Formula	System	Theory	Calculated band gap E_g [eV]
Fe6Co5Ni	(10-10) surface slab, about 10 Å thick ({211} on the underlying cubic axes), with Pt for the outermost Fe	BEEF-vdW	0.00
SrCd2	(110) surface slab, about 11 Å thick, with Zn for the outermost Cd	HSE12	0.00